First-principles data

r2SCAN gives AgY (Pm-3m) (remark: without LO-TO splitting) a highest zone-center phonon frequency of 122 cm⁻¹.
PET-OMAD-S (machine-learned potential) gives chalcopyrite AlCuTe2 an elastic constant C44 of 29.76 GPa, a Poisson's ratio (Hill average) of 0.332, a longitudinal speed of sound in a polycrystal of 3.988 km/s, a transverse speed of sound in a polycrystal of 2.000 km/s and an elastic Debye temperature of 222.7 K. In experiments on AlCuTe2 (I-42d), the Debye temperature is 303 K (chalcopyrite).